DFT results

formula, symmetry, functional, result
Rb2PaI4Cl2, C2/m, r²SCAN+rVV10, separation of the two highest valence bands in the VBM spin channel 1.66 eV; depth of the opposite-spin valence-band top below the VBM 1.69 eV
Na2AgPdO4 (sodium silver palladium oxide), P2/m, r²SCAN, separation of the two highest valence bands in the VBM spin channel 0.01 eV
Cs2CaCrBr6 (cesium calcium chromium bromide), C2/m, r²SCAN+U+rVV10, separation of the two highest valence bands in the VBM spin channel 1.01 eV
LiYb2F7 (lithium ytterbium fluoride), Cmm2, r²SCAN, separation of the two highest valence bands in the VBM spin channel 0.02 eV